Nb6Co11B5 (space group C2/m, #12)
functional: DFT-PBE
magnetic moment: 0.35 μB per atom

NdZn2Si2 (space group I4/mmm, #139)
functional: DFT-PBEsol
magnetic moment: 0.72 μB per atom

Li2Fe3TeO8 (space group P6_3mc, #186)
functional: DFT-r2SCAN
remark: doubtful: the cell isn't fully relaxed
magnetic moment: 1.00 μB per atom

spinel cobalt(II) chromite (space group Fd-3m, #227), -2.4% biaxial strain parallel to (001), zero out-of-plane strain
functional: DFT-PBEsol
magnetic moment: 1.25 μB per atom
experiment: unstrained CoCr2O4 (spinel, Fd-3m): saturation moment per atom = 0.0257 μB (4 K)

Ca2Cr2O5 (space group Pbam)
functional: DFT-PBEsol
remark: not the ground state
magnetic moment: 0.66 μB per atom

NiCu (space group Pm-3m)
functional: DFT-r2SCAN
magnetic moment: 0.12 μB per atom

Pb2CoWS6 (space group Fm-3m, #225), external pressure of 8 GPa
functional: AM05
magnetic moment: 0.09 μB per atom

ScVS2Se2 (space group P3m1, #156)
functional: PBE+D3(BJ)
magnetic moment: 0.14 μB per atom

Ba2GdSbO6 (space group Fm-3m, #225)
functional: DFT-PBE
magnetic moment: 0.70 μB per atom

MgNi2O3 (space group P-3m1)
functional: PBE+U
magnetic moment: 0.67 μB per atom

Mn2PtNi (space group Pmmm, #47)
functional: LDA (VWN)
magnetic moment: 2.12 μB per atom

Fe5Si3 (space group P6_3/mcm, #193), -1.2% equibiaxial strain in (0001)
functional: DFT-PBEsol
magnetic moment: 0.85 μB per atom
experiment: unstrained Fe5Si3 (D8_8 (Mn5Si3 type), P63/mcm): saturation moment per atom = 0.606 μB (0 K)

ScBi2FeO6 (space group R3, #146), +0.5% equibiaxial strain in (0001)
functional: DFT-PBE
magnetic moment: 0.50 μB per atom

VSnS4 (space group Imma, #74)
functional: DFT-r2SCAN
magnetic moment: 0.19 μB per atom

Co2Pd (space group P-6m2, #187)
functional: DFT-r2SCAN
magnetic moment: 1.40 μB per atom

Hf5Co4Ni (space group P4/mmm, #123), +2% equibiaxial strain in (001)
functional: DFT (LDA)
magnetic moment: 0.00 μB per atom

C14 TaMn2
functional: DFT-r2SCAN
magnetic moment: 0.79 μB per atom

chromic chloride, isolated sheet
functional: SCAN
magnetic moment: 0.75 μB per atom

Gd2In (space group P6_3/mmc, #194)
functional: DFT-PBEsol
magnetic moment: 5.00 μB per atom

Co2Ni2CuPd (space group P3m1)
functional: DFT-PBE
magnetic moment: 0.83 μB per atom

B2 AlNi, using the AlCu cell parameters
functional: DFT-PBE
magnetic moment: 0.00 μB per atom

ordered MnSe0.5Te0.5 (space group P3m1, #156)
functional: DFT-PBEsol
remark: not the ground state
magnetic moment: 2.49 μB per atom

Fe4Co3 (space group R3), at 10 GPa
functional: LAK
magnetic moment: 2.33 μB per atom

MnFe6Pt (space group P4/mmm, #123)
functional: DFT-PBE
magnetic moment: 2.26 μB per atom

LaBi2FeO6 (space group R3), at 5 GPa
functional: DFT (LDA)
magnetic moment: 0.50 μB per atom

Sr2FeBiO6 (space group Fm-3m, #225)
functional: DFT (LDA)
remark: not the ground state
magnetic moment: 0.29 μB per atom

NaFe5Ta4O18 (space group Cm, #8)
functional: PBE+U
magnetic moment: 0.18 μB per atom

PdNi7 (space group P2/m, #10), +3% equibiaxial strain in (001)
functional: DFT-PBEsol
magnetic moment: 0.60 μB per atom

YRu3SnSi (space group P-6m2), +3.6% biaxial strain in the (0001) plane, other dimensions held
functional: RPBE
magnetic moment: 0.14 μB per atom

HfFeSn (space group Pnma, #62)
functional: DFT-PBE
magnetic moment: 0.00 μB per atom

Ni2AsBr (space group P3m1), at 4 GPa
functional: DFT-r2SCAN
magnetic moment: 0.37 μB per atom

Fe4RhCo3 (space group P4/mmm, #123), external pressure of 6 GPa
functional: DFT-PBEsol
magnetic moment: 2.16 μB per atom